- SiO2(101) (α-cristobalite, 4.9 single silanols/nm²), reaction O-H* + SnMe(NMe2)3 → O-Sn(NMe2)3* + CH4 (first ligand exchange), 1.63 nm² cell: r²SCAN+rVV10 (remark: not checked against measurements) adsorption energy before reaction (negative if bound) -1.35 eV, reaction energy (from the separated reactants to the separated products) -1.70 eV, reaction energy (from the separated reactants to the adsorbed products, before desorption) -1.85 eV, desorption energy of the gaseous product 0.15 eV